## tetragonal Ti3Ta2Ru4Co (space group P4mm)
HSE06 results
density of states within about 0.2 eV of the Fermi level: 0.687 states/eV per atom

## monoclinic Ag6ZnGa5 (space group C2/m), (010) facet, 8.7 Å slab
GAM results
density of states within about 0.2 eV of the Fermi level: 0.310 states/eV per atom

## tetragonal ScV2Ga4 (space group I4/mmm), (101) facet, 12.0 Å slab
HSE06 results
density of states within about 0.2 eV of the Fermi level: 0.457 states/eV per atom

## cubic ScHfIrPd (space group F-43m)
MVS results
density of states within about 0.2 eV of the Fermi level: 0.558 states/eV per atom
mean Fermi velocity: 5.086 10⁵ m/s